Computed values

According to r2SCAN+SOC, the (100) surface of BaNbRhAs2 (space group I-4m2) (10.2 Å film) has a D(E) averaged from about 0.2 eV below to about 0.2 eV above EF of 0.516 states/eV per atom.